First-principles data

formula & space group & case & method & remark & result \\
\hline
niobium selenide Nb$_{5}$Se$_{2}$ & #139 & 2D form, 2 layers & DFT-LDA & - & electronic DOS in a window of about ±0.2 eV centered on the Fermi energy 0.765 states/eV per atom \\
Ga6N4PAs & P3m1 & Fe substituting for Ga (site 5 of 6), 1 in 18 & r2SCAN meta-GGA & doubtful: the moment doesn't fit the electron count, so bands are partly filled on this k-mesh & total magnetic moment per cell 4.125 μB; largest on-site spin moment 3.656 μB \\
SrH$_{12}$O$_{6}$Cl$_{2}$ & #150 & Te at the Cl position, 1 in 4 & vdW-DF-cx & - & total magnetic moment per cell 1 μB; largest on-site spin moment 0.439 μB \\
In5P4Sb & Imm2 & (010) surface, 10.6 Å film & DFT-LDA & - & calculated E$_{gap}$ 0.35 eV \\
silver telluride Ag$_{3}$Te & #221 & (311) surface plane, 7.7 Å film & r2SCAN meta-GGA & - & CBM depth below vacuum 4.90 eV \\
BaCa$_{2}$MgSi$_{2}$O$_{8}$ & #147 & S at the O position (4-fold site), 4.17% S & HSE06 hybrid DFT & - & calculated largest energy gap near the Fermi level 6.106 eV; calculated electronic gap between occupied and empty levels 6.106 eV \\
osmium ditelluride & #58 & (100) surface plane, 21.1 Å film & MS-PBEl & - & electron work function 4.45 eV \\
yttrium iridium nickel arsenide Y$_{2}$IrNi$_{3}$As$_{4}$ & #115 & Si at the As position (site 1 of 3), 1 in 16 & r2SCAN meta-GGA & - & a 4.134 angstrom; lattice constant c 9.509 angstrom; avg. dopant–NN distance (4 neighbors) 2.315 angstrom; volume change per atom -0.699 % \\
barium selenide Ba$_{2}$Se$_{3}$ & #36 & (010) surface plane, 8.8 Å film & HSE06 hybrid DFT & - & calculated minimum direct energy gap 2.367 eV \\
La2Ag4ZnAl3 & C222 & - & r2SCAN meta-GGA & - & a 6.359 angstrom; b-axis lattice constant 6.360 angstrom; lattice constant c 10.54 angstrom \\
Mg$_{2}$Al$_{2}$Se$_{3}$Te$_{2}$ & #164 & 2D form, 1 layer & PBEsol+D3(BJ) & - & ionization energy 5.06 eV \\
WMo2VTe8 & Pmm2 & - & r2SCAN+rVV10 & - & a 3.549 angstrom; b-axis lattice constant 14.07 angstrom; lattice constant c 6.182 angstrom \\